Calculated properties

| Crystal | System | Theory | Energy of mixing from MoReS4 and MoNbS4 as such sheets [meV/atom] |
|---|---|---|---|
| Mo2 Nb1 Re1 S8 | freestanding sheet | PET-MAD-S 1.6 (machine-learned potential) | -67.77 |